Simulation summary

Compound	Space group	Method	Density of electronic states g(E) within roughly 0.4 eV on either side of the Fermi level [states/eV per atom]
TaRuW2Mo2	I4/mmm	r²SCAN	0.904